Computed values

InGaAlAs3 [Cm] by HSE06@PBE => theoretical band gap 1.28 eV